DFT results

formula, space group, theory, result
N₈Si₅Zr, I-4, DFT (PBE), lowest ω_opt(Γ) (< 0 if imaginary) 75.54 cm-1; average ε_∞ 5.437
pyrite-type AuSb₂, -, DFT (PBE), lowest ω_opt(Γ) (< 0 if imaginary) 39.45 cm-1